## the reaction CH3C* → CH2C* + H* on Ru(0001)
RPBE//rev-vdW-DF2 results
forward barrier Ea,fwd, referenced to the adsorbed reactant: 0.64 eV